First-principles data

1. TlSbTe2 (R-3m): GGA-PBEsol ΔEf -0.2 eV atom⁻¹
2. NbTiC2 (I4_1/amd): r²SCAN ΔEf -0.9 eV atom⁻¹
3. NbHfC2 (R-3m): GGA-PBEsol ΔEf -0.8 eV atom⁻¹
4. SnAgMg (F-43m): GGA-PBEsol ΔEf -0.2 eV atom⁻¹
5. InScBiN3 (I4mm): GGA-PBEsol ΔEf -0.3 eV atom⁻¹
6. B2 MoTa: GGA-PBE ΔEf -0.2 eV atom⁻¹
7. TaHfC2 (P4/nmm): GGA-PBEsol ΔEf -0.9 eV atom⁻¹
8. HgNa2O2 (I4/mmm): SevenNet-0 (machine-learned potential) ΔEf -1.1 eV atom⁻¹
9. ReW3 (P4_2/mmc): r²SCAN ΔEf 0.1 eV atom⁻¹
10. NbTiHfN3 (I4mm): PBE+rVV10L (remark: doubtful: it includes the strain energy of another functional's geometry) ΔEf -1.6 eV atom⁻¹
11. TiW2Ta (Pmmm): GGA-PBE ΔEf 0.0 eV atom⁻¹
12. AlAgRuTi (I-4m2): GGA-PBEsol ΔEf -0.3 eV atom⁻¹
13. MAX-phase Nb2CGa: BLYP ΔEf -0.5 eV atom⁻¹
14. rock-salt BaS (Fm-3m): GGA-PBE ΔEf -2.1 eV atom⁻¹; vs lab value: formation enthalpy -460.2 kJ/mol (298.15 K)
15. C15 V2Zr (Fd-3m): PET-MAD-S 1.6 (machine-learned potential) ΔEf 0.1 eV atom⁻¹
16. TaNaN2 (R-3m): r²SCAN ΔEf -1.2 eV atom⁻¹